Simulation summary

- a free-standing (001) film of 6 cation layers cut from polar orthorhombic (Pca21) HfO2, polar axis c, 1×2 cell, with 2 × (OH⁻ added on the positive face and H⁺ added on the negative face), doped with 1 Ti for Hf per 52 Å² cell, dopants in the outermost cation layer at the polarization's negative face: LDA on r2SCAN+rVV10 geometries (remark: the same calculation in r2SCAN+rVV10 missed its lab check) dopant segregation energy from the center of the film (negative when segregation is favored) -0.593 eV per Ti
- a free-standing (-111) film of 6 cation layers cut from monoclinic (P21/c) Hf0.5Zr0.5O2, Hf and Zr in alternate planes, bare, doped with 1 Ti for Hf per 44 Å² cell, dopants in the outermost cation layer: r2SCAN+rVV10 (remark: this method missed its lab check) dopant segregation energy from the center of the film (negative when segregation is favored) -0.269 eV per Ti